{"compound": "Si0.5Ge0.5(100), with OH on each dimer's Si and H on its Ge, on alternate sides of the row versus methylated amorphous SiO2 (a model of SiOCH), with 2.8 Si-CH3 and 1.4 OH per nm²", "system": "initial uptake of bis(ethylcyclopentadienyl)ruthenium with no inhibitor, precursor at 10 Pa", "method": "transition-state theory on r2SCAN+rVV10 (no better than guessing on published processes)", "remark": "this method missed its lab check on sticking probabilities; first steps on ideal surfaces, not a film's selectivity; one patch of a glass that a learned potential made; the slab may have a lower form; this approach missed its lab check on selectivity; uptake on SiOCH may be too high; uptake on hydroxylated SiGe may be too high", "log10 of the adsorption rate ratio hydroxylated SiGe/SiOCH at 250 °C": 2.1, "log10 of the adsorption rate ratio hydroxylated SiGe/SiOCH at 350 °C": 0.8}